1. MnO4Pd, fluorine-for-oxygen substitution (next to 2 Mn and 1 Pd) in a sheet, 1 in 24: HSE06 (remark: not the ground state) calculated widest DOS gap near the Fermi level EF 2.351 eV, calculated gap between the highest occupied and lowest unoccupied levels 2.351 eV, total magnetic moment per cell 17 μB, largest on-site spin moment 2.824 μB